Computed values

We ran r2SCAN + Landauer transport on Ta at the Σ9 (114)[1-10] symmetric tilt grain boundary in fcc Rh (substituting for Rh, 0.82 solute atoms per nm²) (remark: this method missed its lab check on pure metals' clean boundaries; may not be converged) and found that its specific resistance added to the clean boundary's is 0.039 fΩ m², its specific resistance is 0.449 fΩ m², its mean electron reflection probability is 51.6 % and its Landauer conductance per area is 1.149 ×10¹⁵ S/m².

When Ru at the Σ11 (332)[1-10] symmetric tilt grain boundary in fcc Cu (taking the place of copper atoms, 0.83 solute atoms per square nanometre) is calculated with PBEsol + Landauer transport (remark: the same calculation in r2SCAN missed its lab check on pure metals' clean boundaries; may not be converged), the specific resistance added to the clean boundary's is 0.106 fΩ m², the specific resistance is 0.288 fΩ m², the mean electron reflection probability is 24.4 % and the Landauer conductance per area is 0.8480 ×10¹⁵ S/m².

When Cu at the Σ3 (111)[1-10] symmetric tilt grain boundary (coherent twin) in fcc Al (substituting for Al, 1.21 solute atoms per nm²) is calculated with r2SCAN + Landauer transport (remark: this method missed its lab check on pure metals' clean boundaries; the solute hardly binds there; the solute's site lies off the boundary plane; the functionals differ widely on the added resistance; may not be converged), the specific resistance added to the clean boundary's is -0.012 fΩ m², the specific resistance is 0.124 fΩ m², the mean electron reflection probability is 14.7 % and the Landauer conductance per area is 1.192 ×10¹⁵ S/m².

When Mg at the (20-21)[1-210] symmetric tilt grain boundary in hcp Ru (taking the place of ruthenium atoms, 1.39 solute atoms per square nanometre) is calculated with r2SCAN + Landauer transport (remark: this method missed its lab check on pure metals' clean boundaries; may not be converged), the specific resistance added to the clean boundary's is 0.1 fΩ m², the specific resistance is 0.566 fΩ m², the mean electron reflection probability is 46.0 % and the Landauer conductance per area is 0.8113 ×10¹⁵ S/m².

When titanium at the symmetric [1-10] tilt boundary Σ3 (112) of fcc iridium (taking the place of iridium atoms, 2.76 solute atoms per square nanometre) is calculated with LAK + Landauer transport (remark: the same calculation in r2SCAN missed its lab check on pure metals' clean boundaries; the solute hardly binds there; the solute's site lies off the boundary plane; may not be converged), the specific resistance added to the clean boundary's is 0.151 fΩ m², the specific resistance is 0.754 fΩ m², the mean electron reflection probability is 59.8 % and the Landauer conductance per area is 0.7927 ×10¹⁵ S/m².

We ran LAK + Landauer transport on Si at the Σ5 (310)[001] symmetric tilt grain boundary in bcc W (interstitial, 6.3 solute atoms per nm²) (remark: the same calculation in r2SCAN missed its lab check on pure metals' clean boundaries; the solute changed the boundary's structure; may not be converged) and found that its specific resistance added to the clean boundary's is 0.58 fΩ m², its specific resistance is 1.86 fΩ m², its mean electron reflection probability is 58.8 % and its Landauer conductance per area is 0.3156 ×10¹⁵ S/m².

We ran LAK + Landauer transport on Sn at the Σ11(332)[1-10] STGB in bcc Mo (taking the place of molybdenum atoms, 4.3 solute atoms per square nanometre) (remark: the same calculation in r2SCAN missed its lab check on pure metals' clean boundaries; may not be converged) and found that its specific resistance added to the clean boundary's is 0.086 fΩ m², its specific resistance is 1.04 fΩ m², its mean electron reflection probability is 54.7 % and its Landauer conductance per area is 0.5242 ×10¹⁵ S/m².